DFT results

compound, system, theory, remark, result
"(La_Hf, V_O) defect pair at the 180° domain wall parallel to (010) in the polar orthorhombic Pca2₁ phase of Hf0.5Zr0.5O2", "with the tetragonal pattern reversed and the polar layers in register, which is locally Pbca, cations ordered in planes that alternate along c, charge +1, defect at (0, 0, 0) and (-0.25, -0.25, 0.25) of the non-polar parent's cell, 3-fold O site, one defect per 53 Å² of wall", r²SCAN+rVV10, the defect changes its form as the wall passes, shortest bond length of La in the energetically favored domain 2.27 Å; Bader charge on La in the energetically favored domain 2.11 e
La in place of Hf paired with a vacancy of O at the 180° domain wall on (100) in polar orthorhombic (Pca21) HfO2, "with the tetragonal pattern reversed and the polar layers in register, charge +1, defect at (0, 0, 0) and (0.25, -0.25, -0.25) of the non-polar parent's cell, 3-fold O site, one defect per 51 Å² of wall", r²SCAN+rVV10, -, distance from La to its nearest bonded neighbour at the lowest-energy domain-wall site 2.18 Å; Bader partial charge of the lanthanum atom at its most favorable site at the domain wall 2.12 e; shortest bond length of La in the energetically favored domain 2.18 Å; Bader charge on La in the energetically favored domain 2.12 e